Calculated properties

crystal; symmetry; measured; functional; calculated Eg [eV]
Ga3PtLa5P; Imm2; -; r2SCAN meta-GGA; 0.00
Ag6Na6ClF23; Cm; -; HSE06 hybrid DFT; 2.40
MnCs2Cl7; I4/mmm; -; HSE06 hybrid DFT; 2.76
patronite VS4; C2/c; band gap = 1.0 eV (approximate); HSE06 hybrid DFT; 2.47
Sn3Ru6WLu2; Immm; -; r2SCAN meta-GGA; 0.00
nitrogen dioxide; P1; -; rev-vdW-DF2; 1.99
Pb3S; P4/nmm; -; r²SCAN+rVV10; 0.00
LiCa2Mn2P3; P63/mmc; -; HSE06 hybrid DFT; 1.11